Calculated properties

At the PBEsol level, TaMoRu3Pt3 in P-6m2 shows a bulk modulus B0 of 313 GPa.
According to rVV10, Ti3PtSe8 in P-3m1 has a bulk modulus B0 of 41 GPa.
According to PET-OMat-S (machine-learned potential), Zn2Ca2SiGe in C2/m, no. 12 has a bulk modulus B0 of 45 GPa.
At the GFN1-xTB (tight binding) level, Al3P2As in Pmm2, no. 25 shows a bulk modulus B0 of 70 GPa.
According to PBEsol, HfMnF6 in R-3, no. 148 has a bulk modulus B0 of 16 GPa.
According to PET-MAD-S 1.6 (machine-learned potential), ZrTa2N3 in P6_3/mmc, no. 194 has a bulk modulus B0 of 248 GPa.
According to SevenNet-0 (machine-learned potential), GaAuZr in C2/m, no. 12 has a bulk modulus B0 of 128 GPa.
At the PBEsol level, GaSc2YN4 in Pmm2, no. 25 shows a bulk modulus B0 of 139 GPa.
At the LDA level, ordered RbSe0.75S0.25 in P3m1, no. 156 shows a bulk modulus B0 of 18 GPa.
At the r2SCAN level, AgLi3SrBa3As4 in Cm, no. 8 shows a bulk modulus B0 of 42 GPa.
According to PET-MAD-S 1.6 (machine-learned potential), Ca4N2BrI in R-3m, no. 166 has a bulk modulus B0 of 55 GPa.
According to PET-OMat-S (machine-learned potential), VZrO4 in Pc, no. 7 has a bulk modulus B0 of 191 GPa.
At the PBEsol level, ZnCu6Pd in P4/mmm, no. 123 shows a bulk modulus B0 of 165 GPa.
According to MACE-MPA-0 (machine-learned potential), Ta6As5P in P-62m, no. 189 has a bulk modulus B0 of 219 GPa.
According to PBEsol, InPd6Sb in P-6m2, no. 187 has a bulk modulus B0 of 177 GPa.
At the SG4 level, LaHfIr2 in P4/mmm shows a bulk modulus B0 of 156 GPa.
At the MACE-MPA-0 (machine-learned potential) level, AgCo2Y in P4/mmm, no. 123 shows a bulk modulus B0 of 106 GPa.
At the PET-MAD-S 1.6 (machine-learned potential) level, AgPtTi in P4/nmm, no. 129 shows a bulk modulus B0 of 130 GPa.
According to SevenNet-l3i5 (machine-learned potential), PtNiAs4 in P2_1/c, no. 14 has a bulk modulus B0 of 127 GPa.
According to PBEsol, Zn3Pt2Sc in P6/mmm, no. 191 has a bulk modulus B0 of 149 GPa.
At the PET-OMat-S (machine-learned potential) level, Al2GaYN4 in Pmm2, no. 25 shows a bulk modulus B0 of 155 GPa.
According to PBEsol, NbTaTi2C4 in P2/m, no. 10 has a bulk modulus B0 of 298 GPa.
According to PBEsol, AuMoTi2 in Ama2, no. 40 has a bulk modulus B0 of 187 GPa.
At the optB86b-vdW level, Rh7Al in Fm-3m shows a bulk modulus B0 of 259 GPa.
According to PET-OMat-S (machine-learned potential), Cu2AuPt2 in C2/m, no. 12 has a bulk modulus B0 of 175 GPa.
According to MACE-MPA-0 (machine-learned potential), SnPtLuLi in F-43m, no. 216 has a bulk modulus B0 of 116 GPa.
According to PBEsol, LiZrIrSi in F-43m has a bulk modulus B0 of 171 GPa.
At the PBEsol level, GaAl2B6 in R-3m, no. 166 shows a bulk modulus B0 of 181 GPa.
At the HSE06 level, Ag2PdY3 in P-3m1, no. 164 shows a bulk modulus B0 of 74 GPa.
At the HSEsol level, YPtAl in P-62m shows a bulk modulus B0 of 123 GPa.
According to HISS, Al3Rh2Ti in P4/mmm, no. 123 has a bulk modulus B0 of 176 GPa.
According to PBEsol, MgCd3S2Se2 in R3m, no. 160 has a bulk modulus B0 of 55 GPa.